Computed values

[r2SCAN] amorphous InGaZnO4, O atom (bonded to 3 Ga; 3.80 Å from the defect) at interstitial H (charge +1; as a hydroxyl; nearest metals Zn at 2.5 Å, Zn at 2.5 Å, In at 2.6 Å, Zn at 2.7 Å and Ga at 3.1 Å) (remark: such values missed their lab check; a learned potential made the glass; includes a lasting rearrangement of the glass): ¹⁷O QCC (C_Q) = 3.80 MHz, quadrupole asymmetry parameter η = 0.20
[r2SCAN+rVV10] wurtzite GaN with Mg on 4.17% of the cation sites and Hf on 4.17% of the cation sites, stress-free, one quasi-random Ga44Mg2Hf2N48 cell, lowest unconstrained path found for polarization reversal in 48 formula units (remark: not checked against measurements): polarization switching barrier = 114.4 meV per formula unit
[HSE06-D3(BJ)//r2SCAN+rVV10] amorphous Ta2O5 with 4.7 OH per nm², reaction [C5H7O2]* + Hf(NMe2)4 → NMe2* + [C5H7O2]Hf(NMe2)3* (Hf(NMe2)4 = tetrakis(dimethylamido)hafnium) at a full inhibitor layer of acetylacetone (enol) (bound by Hacac + OH* → C5H7O2* + H2O; 3.1 per nm²), less one molecule per cell,, 1.27 nm² cell (remark: not checked against measurements; one patch of a glass that a learned potential made; other bonds change too; the slab has a lower form): ΔEr for forming the adsorbed products from the non-interacting reactants = -2.02 eV
[DD-RSH-CAM] ordered Ge0.25Si0.75 [#115], Rh_Ge defect, ordered alloy: distance between Rh and its nearest neighbor Si in the +1 charge state = 2.30 angstrom, rhodium displacement from the lattice site in the +1 charge state = 0.06 angstrom, distance between Rh and its nearest neighbor Si in the 0 charge state = 2.29 angstrom, rhodium displacement from the lattice site in the 0 charge state = 0.07 angstrom, distance between Rh and its nearest neighbor Si in the -1 charge state = 2.28 angstrom, rhodium displacement from the lattice site in the -1 charge state = 0.08 angstrom
[PBE0-D3(BJ) on r2SCAN+rVV10 geometries] organosilicate glass (SiCOH) with one methyl group to each Si (modelled as Si22C22O33H66), reaction Si-O + HF → Si-F + H-O of one molecule with one Si-O bond, at one 1.63 Å bond picked as typical, with the attacked Si bonded to 3 O and 1 C, and the leaving O to 2 Si at an angle of 148° to the bond (remark: the glass is a bond-switching model; a higher saddle may lie on the way): calculated zone-centre energy gap of the cell at the reaction's saddle point = 7.69 eV
[PBEsol (partly with r2SCAN force constants) + T-matrix and Boltzmann transport] 3C-SiC [F-43m], Ti on C's site, charge +2, Ti relaxed off the site, like an interstitial beside a vacancy, no free-carrier scattering, 1e20 defects/cm³ (remark: the same calculation in r2SCAN missed its lab check on dopants that give free carriers; may not be converged in the phonon mesh; from a small supercell, whose images affect the defect strongly): phonon thermal conductivity at 300 K with the defect's mass mismatch but unchanged force constants = 285 W/(m K)
[B3LYP-D4/C-PCM] the transition state in the aqueous cleavage of the Si-Si bond of SiH3-SiH3 (a cluster model of silicon) by two HF, 3 further explicit waters, etchant at 1 mol/L, its parts already together, direct path with no adduct; at this point: Si-F forms, Si-Si breaks and 5 H transfers: Si(central)–Si(leaving) bond length = 3.031 angstrom, unsigned wavenumber of the imaginary mode = 118 cm⁻¹, forming Si–F bond distance = 1.690 angstrom, ∠(forming bond, bond to LG) = 167 deg
[rev-vdW-DF2] bare α-Al2O3(0001), ordered monolayer of the carboxylic acid C13H23F3O2 (R-COOH → RCOO* + H*, R = 12,12,12-trifluorododecyl, H* on a surface anion), 3.41 molecules per nm², 2 per cell (remark: this kind of calculation missed its lab check; such changes were mostly too negative): WF shift vs. uncoated substrate (flat-band vacuum-level step) = 0.46 eV